First-principles data

## Ag3Cu3P2S8 (space group P1, No. 1)
AMSET without the carriers' screening of phonons (r2SCAN's bands fitted to HSE06's, with spin-orbit coupling) results
fraction of hole scattering due to polar phonons in the pure crystal at 600 K: 93 %
best-to-worst-axis S²σ ratio at 600 K from AMSET, at the hole concentration that maximises the best-axis S²σ: 1.8
doping-optimised p-type AMSET power factor along the most favourable axis at 600 K: 8.3 μW/(cm K²)
AMSET electrical conductivity at 600 K for a hole concentration of 10¹⁹ cm⁻³: 18 S/cm
hole mobility at p = 10¹⁹ cm⁻³ and 600 K (AMSET): 11 cm²/(V s)

## Cu3Au3Ta2Se8 (space group R3m)
AMSET without the carriers' screening of phonons (r2SCAN's bands fitted to HSE06's, with spin-orbit coupling) results
fraction of hole scattering due to polar phonons in the pure crystal at 600 K: 85 %
best-to-worst-axis S²σ ratio at 600 K from AMSET, at the hole concentration that maximises the best-axis S²σ: 6.0
doping-optimised p-type AMSET power factor along the most favourable axis at 600 K: 10.6 μW/(cm K²)
AMSET electrical conductivity at 600 K for a hole concentration of 10¹⁹ cm⁻³: 5 S/cm
hole mobility at p = 10¹⁹ cm⁻³ and 600 K (AMSET): 3 cm²/(V s)

## CuZn2Au3Si2Te8 (space group P2, No. 3)
AMSET without the carriers' screening of phonons (r2SCAN's bands fitted to HSE06's, with spin-orbit coupling) results
fraction of hole scattering due to polar phonons in the pure crystal at 600 K: 87 %
best-to-worst-axis S²σ ratio at 600 K from AMSET, at the hole concentration that maximises the best-axis S²σ: 1.6
doping-optimised p-type AMSET power factor along the most favourable axis at 600 K: 3.5 μW/(cm K²)
AMSET electrical conductivity at 600 K for a hole concentration of 10¹⁹ cm⁻³: 3 S/cm
hole mobility at p = 10¹⁹ cm⁻³ and 600 K (AMSET): 2 cm²/(V s)

## AgScS2 (space group R-3m, No. 166), temperature: 600, bands: hse06, carriers: holes, doping: 19
AMSET without the carriers' screening of phonons (r2SCAN's bands fitted to HSE06's, with spin-orbit coupling) results
fraction of hole scattering due to polar phonons in the pure crystal at 600 K: 82 %
intrinsic hole–polar-phonon scattering rate at 600 K: 325.4 per ps
AMSET electrical conductivity at 600 K for a hole concentration of 10¹⁹ cm⁻³: 12 S/cm
thermoelectric power from AMSET for 10¹⁹ holes/cm³ at 600 K: 486 μV K⁻¹

## BiRhTe (space group P213, No. 198), temperature: 600, bands: hse06, carriers: holes, doping: 19
AMSET without the carriers' screening of phonons (r2SCAN's bands fitted to HSE06's, with spin-orbit coupling) results
fraction of hole scattering due to polar phonons in the pure crystal at 600 K: 78 %
intrinsic hole–polar-phonon scattering rate at 600 K: 20.2 per ps
thermoelectric power from AMSET for 10¹⁹ holes/cm³ at 600 K: 298 μV K⁻¹

## SnS (space group Ama2), temperature: 600, bands: hse06, carriers: holes, doping: 19
AMSET without the carriers' screening of phonons (r2SCAN's bands fitted to HSE06's, with spin-orbit coupling) results
fraction of hole scattering due to polar phonons in the pure crystal at 600 K: 83 %
intrinsic hole–polar-phonon scattering rate at 600 K: 106.7 per ps
thermoelectric power from AMSET for 10¹⁹ holes/cm³ at 600 K: 280 μV K⁻¹

## LaY3Rh3PtSbTe3 (space group R3m, No. 160)
AMSET without the carriers' screening of phonons (r2SCAN's bands fitted to HSE06's, with spin-orbit coupling) results
fraction of hole scattering due to polar phonons in the pure crystal at 600 K: 96 %
best-to-worst-axis S²σ ratio at 600 K from AMSET, at the hole concentration that maximises the best-axis S²σ: 1.1
doping-optimised p-type AMSET power factor along the most favourable axis at 600 K: 33.6 μW/(cm K²)
AMSET electrical conductivity at 600 K for a hole concentration of 10¹⁹ cm⁻³: 315 S/cm
hole mobility at p = 10¹⁹ cm⁻³ and 600 K (AMSET): 197 cm²/(V s)

## CdZnSb2 (space group P21/c, No. 14)
AMSET without the carriers' screening of phonons (r2SCAN's bands fitted to HSE06's, with spin-orbit coupling) results
fraction of hole scattering due to polar phonons in the pure crystal at 600 K: 96 %
best-to-worst-axis S²σ ratio at 600 K from AMSET, at the hole concentration that maximises the best-axis S²σ: 2.3
doping-optimised p-type AMSET power factor along the most favourable axis at 600 K: 48.3 μW/(cm K²)
AMSET electrical conductivity at 600 K for a hole concentration of 10¹⁹ cm⁻³: 263 S/cm
hole mobility at p = 10¹⁹ cm⁻³ and 600 K (AMSET): 163 cm²/(V s)

## Rb2Zn3Sn2Sb6 (space group I-43m, No. 217), temperature: 600, bands: hse06, carriers: holes, doping: 19
AMSET without the carriers' screening of phonons (r2SCAN's bands fitted to HSE06's, with spin-orbit coupling) results
fraction of hole scattering due to polar phonons in the pure crystal at 600 K: 74 %
intrinsic hole–polar-phonon scattering rate at 600 K: 40.1 per ps
AMSET electrical conductivity at 600 K for a hole concentration of 10¹⁹ cm⁻³: 78 S/cm
thermoelectric power from AMSET for 10¹⁹ holes/cm³ at 600 K: 487 μV K⁻¹